DFT results

Ir12Mg2Si7 (P-6) by r2SCAN → B_0 245 GPa
LiCa6Ni2 (Immm) by r2SCAN → magnetic moment per atom 0.00 Bohr magnetons per atom
(111)-oriented VMgO3 surface (Cmcm) by r2SCAN → γ_surf 0.83 J m-2
(10-17)-oriented Ca2NF surface (R-3m) by r2SCAN → γ_surf 0.81 J m-2
RuY3 (Pnma) by r2SCAN → ΔH_f -0.29 eV per atom
cubic Sn2K2O3 by r2SCAN → B_0 27 GPa
cubic Laves phase Co2Zr by r2SCAN → B_0 165 GPa [experimental value: bulk modulus = 153 GPa]
TeSe2 (C2) by r²SCAN+rVV10 → ΔH_f -0.01 eV per atom